Q: What does r2SCAN give for the (C_i + Zn_Si) complex in silicon (Si) (total magnetic moment 1 μB for q = +1 and 0 μB for q = 0) (remark: it has rearranged away from the named sites; the same atoms are lower as another defect; such energies were too low in their lab check)?
A: The vertical PL energy, conduction band electron captured by the defect at q = +1 is 0.41 eV and the E_abs for hole photoemission to the valence band from q = +1 (vertical) is 0.36 eV.

Task: estimate the PBEsol ΔSCF on HSE06 geometries result for an O atom (bonded to 3 Ga at 1.86 to 1.96 Å; 3.0 Å from the defect's centre; 3.1 Å into the β-Ga2O3 from the interface) at an O vacancy (charge 0; 3.1 Å into the β-Ga2O3 from the interface) in a stack of a-Al2O3/β-Ga2O3(-201) (remark: atoms' shifts narrowly missed their lab check; one small model of the interface; the glass has partly ordered).
Answer: O 1s binding-energy shift (ΔEB) with respect to the average line in the β-Ga2O3 without the defect -0.24 eV, initial-state part of the O 1s shift (relative to the mean line inside the β-Ga2O3 without the defect) -0.17 eV and final-state (screening) part of the O 1s shift (relative to the mean line inside the β-Ga2O3 without the defect) -0.07 eV

Task: estimate the DD-RSH-CAM result for the Cd_B defect in cubic boron arsenide (space group F-43m, #216) (remark: this method missed its lab check).
Answer: highest stable defect charge state 1 e and lowest stable charge state q -1 e

Q: What does DD-PBE0 on HSE06 geometries give for the (Si_Hf + La_Zr) complex in HZO (HfZrO4) (space group Pc, #7) (polar orthorhombic phase, Hf and Zr in alternate (001) planes, charge 0, spin 1/2, about C1 symmetry, nucleus: Hf with 7 O at 2.09 to 2.32 Å, 3.44 Å from the atom with the most spin) (remark: a lower, rearranged state exists)?
A: The net spin within the atom's Voronoi cell is -0.003 electrons.

Q: What does HSE06 give for the Mn_Ge defect in tetragonal germanium dioxide (remark: this method missed its lab check)?
A: The highest stable defect charge state is 0.00 e and the lowest stable charge state q is -1 e.

Q: What does r2SCAN give for an O atom (bonded to 2 In, 1 Ga and 1 Zn; 3.19 Å from the defect) at an O vacancy with one H 3.5 Å away (charge -1; as H on metal; the missing O was bonded to 3 In and 1 Zn; the metals nearest to the vacant site are Zn at 1.5 Å, Zn at 1.7 Å, Zn at 1.8 Å, Zn at 2.4 Å and Zn at 3.2 Å) in amorphous InGaZnO4 (remark: not checked against measurements; a learned potential made the glass; metals trap two of the electrons, and in HSE06 such forms are almost never as stable as charge +1; includes a lasting rearrangement of the glass; without the cell's charged background, about 0.2 eV higher per unit of positive charge; with the core hole its sign may differ)?
A: The initial-state contribution to the O 1s binding energy shift from the average over O atoms in the defect-free film is 0.18 eV and the initial-state chemical shift of the O 1s XPS binding energy from the same atom's defect-free value is -0.06 eV.

Q: What does PBEsol ΔSCF on r2SCAN+rVV10 geometries give for a Mo atom (in ClMoO2; bonded to 2 O and Cl, and to N and Ta of the surface) of the adsorbed product of the step MoO2Cl2 → MoO2Cl* + Cl* on uncovered, distorted (100) face of TaN in its cubic phase (θ = 0.65 nm⁻²) (remark: its lab check passed, but had no case like this; the thin slab distorts; the surface is metastable, as it has a lower form; the program warned about the relaxation's electronic state; the slab is probably too thin, so it may be 0.4 eV off; its calibration, in a metal, may not carry over; the product may have lower forms; less sure for a transition metal in a compound)?
A: The Mo 3d5/2 binding energy (referenced to the Fermi level, calibrated to one measured line) is 228.51 eV.

Task: estimate the PBE0-D3(BJ)//ωB97X-D3(BJ) result for the gas-phase ion-pair formation e⁻ + P(NH2)(OtBu)2 → P(NH2)(OtBu)⁺ + OtBu⁻ + e⁻ (remark: not checked against measurements).
Answer: minimum energy thermochemically required for the reaction at 0 K 7.94 eV

Task: estimate the r2SCAN+rVV10 result for the etch step *GaCl + HCl(g) → *GaCl-Cl + H (on 1 Sb) (HCl splitting its H-Cl bond; once the site has reacted with 1 HCl) on clean GaSb(110) (cell area 1.58 nm²) (remark: the saddle covers only a later part of the step; charges from the smooth valence density).
Answer: Bader charge of the reacting Ga atom at the transition state 0.52 e, Bader charge of the reacting Sb atom at the transition state -0.34 e, Bader charge of the reacting Cl atom at the transition state -0.46 e and Bader charge of the reacting H atom at the transition state 0.22 e

Q: What does optB88-vdW//rev-vdW-DF2 give for N2* on Al/Ru-terminated RuAl(110) (remark: the same calculation in rev-vdW-DF2 missed its lab check)?
A: The surface binding energy of the adsorbate, Eb (negative if bound) is -0.91 eV and the E_f (vs. NH3(g), H2(g)) is 0.64 eV.

Task: estimate the harmonic transition-state theory on optB88-vdW//rev-vdW-DF2 result for the surface step RhH(CO)4* + H* → Rh(CO)4* + H2* on an Rh(111) slab carrying 9.9 preadsorbed H atoms per nm² (supercell area of 1.01 nm²) (remark: the same calculation in rev-vdW-DF2 missed its lab check on clean surfaces' barriers; an adsorbed state may be short-lived; it may split as it lands; the path may rise further; only an estimate, as no saddle converged; may be too fast, as any rise to the separated fragments isn't counted).
Answer: log10 of the forward rate constant in s⁻¹ at 200 °C, per site at unit coverages 7.7, log10 of the forward rate constant in s⁻¹ at 300 °C, per site at unit coverages 8.8 and log10 of the forward rate constant in s⁻¹ at 400 °C, per site at unit coverages 9.6

Q: What does PBEsol on r2SCAN geometries give for the Ir_W defect in hexagonal tungsten carbide (WC) (space group P-6m2, #187) (remark: not checked against measurements)?
A: The Ir impurity formation energy, referenced to bulk Ir and bulk W is 1.90 eV.

Q: What does ωB97M-V/SMD//B3LYP-D4 give for OH⁻-mediated Si–N bond breaking in the SiF3-NHSiF3 cluster model of silicon nitride in water (associative attack at 1 molar etchant, with 3 more water molecules included explicitly) (remark: this method missed its lab check; ωB97M-V's Si-N barriers are far below those from measured etch rates)?
A: The gas-phase electronic contribution to ΔG‡ at 25 °C is 122.9 kJ/mol, the ΔΔG‡_solv (continuum model, 25 °C) is -42.1 kJ/mol, the ZPE contribution to ΔG‡ at 25 °C is -5.6 kJ/mol, the thermal enthalpy component of the free energy barrier at 25 °C is -7.4 kJ/mol and the entropy correction (-TΔS) to the Gibbs activation energy at 25 °C is 16.8 kJ/mol.

Task: estimate the HSE06//r2SCAN+rVV10 result for a rearranged form of fluorinated α-Al2O3(1-102), with terminal F and bridging F, after adsorbing 4.9 HF per nm² (1.22 nm² supercell) (remark: a rebuilt layer, which a real surface needn't reach).
Answer: E_vac(modified) − E_vac(unmodified), each relative to the potential deep in the slab 0.14 eV

Task: estimate the r2SCAN result for an O atom (bonded to 3 Ga; 3.33 Å from the defect) at an O vacancy (charge 0; the missing O was bonded to 3 Ga; nearest metals Ga at 1.6 Å, Ga at 2.0 Å, Ga at 2.1 Å, In at 3.3 Å and Ga at 3.4 Å) in a-In-Ga-O (cation ratio In:Ga = 1:2) (remark: not checked against measurements; a learned potential made the glass; includes a lasting rearrangement of the glass; with the core hole its sign may differ).
Answer: initial-state contribution to the O 1s binding energy shift from the average over O atoms in the defect-free film 0.50 eV and initial-state chemical shift of the O 1s XPS binding energy from the same atom's defect-free value 0.28 eV

Task: estimate the B3LYP-D4/C-PCM result for the aqueous oxidation of the Si-P bond of SiH2(OH)-PH2 (a cluster model of phosphorus-doped silicon) by H2O2 with HF (extra explicit H2O: 3, etchant: 1 M and preassociated, oxidation: multistep) (remark: this method missed its lab check).
Answer: free energy rise between the two structures that determine the ωB97M-V barrier (25 °C) 75.8 kJ/mol

Q: What does r2SCAN on r2SCAN+rVV10 geometries give for a C atom (bonded to 3 H and C; one of 3 alike) of intact adsorbed tBuOH on clean NiSi(010) (Pnma setting, b the shortest axis) (θ = 0.89 nm⁻²) (remark: the thin slab distorts; the surface is metastable, as it has a lower form)?
A: The ground-state Bader charge of C is -0.01 e and the highest minus lowest initial-state C 1s core-level shift (CLS) among like atoms is 0.18 eV.

Task: estimate the B3LYP-D4/C-PCM result for the aqueous-phase first transition state for Si-Ge bond cleavage of SiH(GeH3)2-GeH3, a SiGe cluster model, by HF2⁻ in the presence of NH4⁺ (3 further explicit waters, etchant at 1 mol/L, its parts already together, associative path; at this point: Si-F forms and 2 H transfers).
Answer: Si–Ge distance to the leaving group 2.490 Å, magnitude of the imaginary wavenumber 80 cm-1, length of the forming Si–F bond 2.025 Å and angle between the forming bond and the leaving-group bond 176 °

Task: estimate the HISS result for a •N≡Ga3 dangling bond with an added H, near the interface of HfO2 on GaN(0001) (d = 1.2 Å into GaN, interface 2: N-polar GaN(000-1)/HfO2) (remark: one site in one model; a lower structure may be missing; not checked against measurements).
Answer: detachment energy of hydrogen as a free atom, with the charge state staying at 0 4.73 eV, binding energy of H in the p-type limit (EF at the GaN VBM, free-atom reference, positive if bound) 4.73 eV, energy cost of removing the bound H as a free atom with EF at mid-gap of GaN 3.91 eV and energy cost of removing the bound H as a free atom with EF at the conduction band edge of GaN 1.88 eV

Q: What does HSE06-D3(BJ)//r2SCAN+rVV10 give for the reaction Sn(OCH3)3* + F* → Sn vacancy + SnF(OCH3)3(g) at a top Sn atom (originally bonded to 6 F) on (001) facet of SnF4 (1.65 nm² supercell) (remark: not checked against measurements)?
A: The E_des(etch product) is 4.35 eV.

Q: What does HSE06 (relaxed in HSE06) + transition-state theory with r2SCAN prefactors give for amorphous In2O3 containing one interstitial H2 molecule (sites beside voids, averaged) (remark: a learned potential made the glass; not checked against measurements)?
A: The log10 of the lowest-energy-barrier H2 hop rate per second at 100 °C (charge 0) is 3.0, the log10 of the lowest-energy-barrier H2 hop rate per second at 250 °C (charge 0) is 5.7 and the log10 of the lowest-energy-barrier H2 hop rate per second at 400 °C (charge 0) is 7.2.

Task: estimate the r2SCAN on HSE06 geometries result for Si on Hf's site next to a vacancy of O in HfO2 (space group Pca21) (charge -3, spin 1/2, on the O site with 3 Hf at a mean 2.10 Å, about C1 symmetry, nucleus: O with 3 Hf at 2.06 to 2.11 Å, 2.93 Å from the atom with the most spin) (remark: the electron may be partly the host's own).
Answer: net spin within the atom's Voronoi cell 0.022 electrons

Task: estimate the r2SCAN+rVV10 result for molybdenum (100) surface, bare before adsorption, with 5.1 × 10¹⁴ H atoms/cm² adsorbed (0.79 nm² supercell) (remark: a rebuilt layer, which a real surface needn't reach; r2SCAN+rVV10's magnetism here may be an artefact).
Answer: average Bader charge on added H atoms coordinated to 2 Mo -0.48 e and r(H-Mo), average bond length for added H atoms bonded to 2 Mo 1.903 Å

Q: What does B3LYP-D4/C-PCM give for the intermediate in the aqueous cleavage of the Si-H bond of SiH2(OH)-H by HF2⁻ (3 further explicit waters, etchant at 1 mol/L, associative path; at this point: adduct)?
A: The Si–H distance to the leaving group is 1.486 Å, the length of the new Si-F bond is 1.759 Å and the angle between the newly bound group and the leaving group at the reaction center is 91 °.

Q: What does LC-ωPBE-D3(BJ)/SMD//B3LYP-D4 give for HF- and H3O⁺-induced rupture of the Si-O linkage in the Si(CH2OH)(OH)2-OSiH3 cluster (a model of a low-k film or a silane monolayer) in aqueous solution (with 3 extra water molecules treated explicitly, 1 mol L⁻¹ preassembled etchant, via an associative pathway) (remark: this method missed its lab check)?
A: The ΔG of the reactant complex vs. separated reactants (25 °C) is 14.5 kJ/mol, the Gibbs energy of activation for TS1 measured from the separated reactants (Si-F formation and H transfer, 25 °C) is 49.7 kJ/mol, the Gibbs free energy of the first intermediate (adduct) relative to the separated reactants at 25 °C is 43.5 kJ/mol, the G(INT2, adduct) − G(separated reactants) at 25 °C is 29.9 kJ/mol and the product-complex free energy at 25 °C, referenced to the free reactants is 15.0 kJ/mol.

Task: estimate the RPBE on r2SCAN geometries result for vacancy-mediated Fe diffusion in tetragonal Ti2CN (space group I41/amd, #141) (ordered alloy, substitutional on the Ti site, paired with a Ti vacancy) (remark: the same calculation in r2SCAN missed its lab check).
Answer: activation energy of diffusion at a fixed vacancy concentration 3.23 eV

Task: estimate the r2SCAN+rVV10 result for the reaction Se-Se + HCl → Se-Cl + H-Se of one molecule with one Se-Se bond in As2Se3 with an amorphous structure (one bond, 2.36 Å, low-TS site, attacked Se: 1 Se, 1 As, leaving Se: 1 Se, 1 As, at 99° to the bond) (remark: this method missed its lab check on reaction energies; a learned potential made the glass).
Answer: reaction Gibbs energy at 25 °C and 1 bar partial pressure of each gas 0.96 eV, reaction Gibbs energy at 400 °C and 1 bar partial pressure of each gas 1.48 eV and reaction Gibbs energy at 900 °C and 1 bar partial pressure of each gas 2.13 eV

Task: estimate the HSE06 result for the F-decorated V_N near the interface between Si3N4 and the polar GaN surfaces (5.1 Å into amorphous Si3N4 from interface 1 (Ga face, (0001), of GaN)) (remark: one site in one model; one charge is only metastable; this method missed its lab check).
Answer: ε(+2/+1) − E_VBM, GaN 3.87 eV

Task: estimate the ωB97M-V//ωB97X-D3(BJ) result for the gas-phase reaction Hf(CH3)2Cp2 + HOSiH2OSiH2OH → Hf(OSiH2OSiH2OH)(CH3)Cp2 + CH4 (path: direct proton transfer from the second OH; second reactant: a molecular model of a pair of neighbouring silanols; surface modeled: silica) (remark: not checked against measurements).
Answer: activation enthalpy ΔH‡ at 298 K for the singlet pathway from isolated reactants 5.6 kJ/mol

Task: estimate the r2SCAN+rVV10//rev-vdW-DF2 result for the reaction MoH2Cp2* → MoHCp2* + H* on Si-terminated tetragonal MoSi2(112) precovered with 3.6 N(CH3)2 per nm² (1.65 nm² cell) (remark: the same calculation in rev-vdW-DF2 missed its lab check on clean surfaces' barriers).
Answer: barrier height from the adsorbed reactant to the transition state 0.75 eV

Q: What does HSE06 ΔSCF on r2SCAN geometries give for an O atom (of a hydroxyl; neighbours In at 2.18 Å (which has 5 O), In at 2.18 Å (6 O), In at 2.39 Å (6 O); H at 0.976 Å; 0.98 Å from the defect) at interstitial H (charge +1; as a hydroxyl; nearest metals In at 2.5 Å, In at 2.6 Å, In at 2.7 Å, Ga at 2.8 Å and Ga at 2.8 Å) in a-In-Ga-O (cation ratio In:Ga = 1:1) (remark: a learned potential made the glass; includes a lasting rearrangement of the glass; without the cell's charged background, about 0.2 eV higher per unit of positive charge)?
A: The ΔBE(O 1s) relative to the O mean in the defect-free film is 1.70 eV.

Q: What does harmonic transition-state theory on RPBE//rev-vdW-DF2 give for HCl* → Cl* + H* on Si-terminated IrSi(011) (b < a < c setting) with 12.7 F/nm² preadsorbed (supercell area of 1.57 nm²) (remark: the surface itself rearranges; the layer rearranges into a lower form than its reference; the layer has a lower arrangement that the search missed; counts from the reactant's rearranged layer; the search may have missed a lower arrangement of the layer; may include a further rebuilding of the surface; the layer is metastable; only an estimate, as no saddle converged)?
A: The log₁₀ of the forward rate constant kf (s⁻¹) at 200 °C is 4.3, the log₁₀ of the forward rate constant kf (s⁻¹) at 300 °C is 5.4 and the log₁₀ of the forward rate constant kf (s⁻¹) at 400 °C is 6.2.